Simulation summary

Formula, Theory, Remark, Result
film of I4/mmm In(001) on P4_2/mnm MgF2(100), r2SCAN+rVV10, this method failed a lab check: work of separation, work of separation 0.23 J/m²
Pcca BiGaO3(001) on P21/c La2Si2O7(011), r2SCAN+rVV10, -, work of separation 0.77 J/m²; shortest distance across 2.31 Å; interface dipole 0.35 eV
film of P6_3/mmc Ta2GaC(0001) on P4/nmm PrOBr(001), r2SCAN+rVV10, this method failed a lab check: work of separation, work of separation 0.59 J/m²
film of F-43m BN(100) on P4/nmm LaSF(001), r2SCAN+rVV10, -, work of separation 0.64 J/m²; shortest distance across 2.00 Å; interface dipole -0.02 eV